DFT results

At the LDA level, GaMo4Se8 (F-43m) shows a total magnetic moment per atom of 0.0 μB/atom.